DFT results

Within transition-state theory on ωB97M-V//r2SCAN+rVV10, the reaction O-H* + HfI4 → O-HfI3* + HI on β-Si3N4(0001) with 6.0 OH and 6.0 NH per nm² (1.50 nm² cell, gas at 10 Pa) (remark: r2SCAN+rVV10 missed its lab check on sticking probabilities; a lower path may exist; the slab has a lower form) is found to have a log10 of the reverse rate constant in s⁻¹ (250 °C) of 2.5 and a log10 of the reaction probability per collision (250 °C) of -4.6.
Within transition-state theory on r2SCAN+rVV10, the reaction HfCp(NMe2)3 → C11H22HfN3* + H* (by C-H scission; HfCp(NMe2)3 = (cyclopentadienyl)tris(dimethylamido)hafnium) at a full inhibitor layer of ethanethiol (bound by EtSH → C2H5S* + ½ H2; 6.3 per nm²) on clean (0001) facet of Ru (1.57 nm² supercell, gas pressure 10 Pa) (remark: not checked against measurements; a product has no bond to the surface, and might desorb; an unconfirmed saddle; with estimated vibrations) is found to have a log10 of the reverse rate constant in s⁻¹ (250 °C) of -2.1.
The reaction CHO2* + H2O → HCOOH + OH* at a full inhibitor layer of HCOOH (bound by HCOOH → CHO2* + ½ H2; 6.7 per nm²) on clean (111) facet of Cu (1.48 nm² supercell, gas pressure 10 Pa) was studied in transition-state theory on rev-vdW-DF2//r2SCAN+rVV10 (remark: r2SCAN+rVV10 missed its lab check on layers' densities and losses), where its log10 of the reverse rate constant in s⁻¹ (250 °C) equals 13.0 and its log10 of the reaction probability per collision (250 °C) equals -2.1.
Within transition-state theory on optB88-vdW//r2SCAN+rVV10, the reaction [C2H3O2]* + HfCpCl3 → Cl* + [C2H3O2]Hf(C5H5)Cl2* (HfCpCl3 = trichloro(cyclopentadienyl)hafnium) at a full inhibitor layer of acetic acid (bound by AcOH → C2H3O2* + ½ H2; 7.4 per nm²), less one molecule per cell, on clean (110) facet of W (1.48 nm² supercell, gas pressure 10 Pa) (remark: not checked against measurements; a product has no bond to the surface, and might desorb; an unconfirmed saddle; with estimated vibrations) is found to have a log10 of the reverse rate constant in s⁻¹ (250 °C) of -3.7.
Within transition-state theory on r2SCAN+rVV10, the reaction O-H* + Hf(NEtMe)4 → O-Hf(NEtMe)3* + HNEtMe (Hf(NEtMe)4 = tetrakis(ethylmethylamido)hafnium) at a full inhibitor layer of acetylacetone (enol) (bound by Hacac + OH* → C5H7O2* + H2O; 3.3 per nm²), less one molecule per cell, on a-HfO$_2$ slab with 6.7 surface OH per nm² (1.19 nm² supercell, gas pressure 10 Pa) (remark: not checked against measurements; one patch of a glass that a learned potential made; with estimated vibrations) is found to have a log10 of the reverse rate constant in s⁻¹ (250 °C) of 12.6 and a log10 of the reaction probability per collision (250 °C) of -20.1.
Within transition-state theory on optB88-vdW//r2SCAN+rVV10, the reaction O-H* + WOCl4 → O-WOCl3* + HCl on a-Al$_2$O$_3$ slab with 7.2 surface OH per nm² (1.11 nm² supercell, gas pressure 10 Pa) (remark: r2SCAN+rVV10 missed its lab check on sticking probabilities; a higher saddle may lie on the way; one patch of a glass that a learned potential made; other bonds change too; the slab has a lower form) is found to have a log10 of the reverse rate constant in s⁻¹ (250 °C) of 8.0 and a log10 of the reaction probability per collision (250 °C) of 0.0.
The reaction H2 → H* + H* (on the surface's metal atoms) on Mo(110)-(2×1)-O (0.5 ML, threefold hollow sites) (1.12 nm² supercell, gas pressure 10 Pa) was studied in transition-state theory on r2SCAN+rVV10 (remark: this method missed its lab check on barriers), where its log10 of the reverse rate constant in s⁻¹ (250 °C) equals 5.3 and its log10 of the reaction probability per collision (250 °C) equals -1.5.
The reaction MoCl5 → MoCl4* + Cl* at a full inhibitor layer of methanethiol (bound by MeSH → CH3S* + ½ H2; 6.2 per nm²) on pristine TiN(100) (1.78 nm² supercell, gas pressure 10 Pa) was studied in transition-state theory on optB88-vdW//r2SCAN+rVV10 (remark: not checked against measurements; from a constrained structure, not a true saddle; other bonds change too; the rate leaves out the wait in a deeper state, so may be far too fast; the top may be a constrained point on the way into the layer; with estimated vibrations), where its log10 of the reverse rate constant in s⁻¹ (400 °C) equals 4.7.